DFT results

Q: What does PBE give for NbV3O8 (space group Cmmm)?
A: The DOS within ~0.4 eV of E_F is 0.430 states/eV per atom, the near-E_F spin polarization is 87.99 % and the largest atomic spin magnetic moment is 1.292 μ_B.

Q: What does r2SCAN give for Nb4AsP3 (space group C2) (+2.4% uniaxial strain along [010]) (remark: doubtful)?
A: The DOS within ~0.2 eV of E_F is 0.121 states/eV per atom.

Task: estimate the PBEsol result for CuInSSe (space group R3m).
Answer: mean atomic volume 18.4 Å³/atom

Q: What does GFN1-xTB (tight binding) give for GeSi2N4 (space group Pm) (-2% strain applied along the [001] axis)?
A: The calculated smallest direct gap is 4.156 eV.

Q: What does PBEsol give for Ca2InSbO6 (space group P4/mmm)?
A: The formation energy from the elements is -2.06 eV atom⁻¹.

Task: estimate the PBE result for RhPd2 (space group C2/m) (-1.5% strain applied along the [100] axis).
Answer: calculated energy gap 0.00 eV

Task: estimate the PBEsol result for Ta2TiVGe4 (space group P2/m).
Answer: formation energy from the elements -0.10 eV atom⁻¹

Q: What does HSE06@PBE give for SnSi4C5 (space group P3m1) (+0.75% (0001) biaxial strain)?
A: The calculated smallest direct gap is 3.444 eV.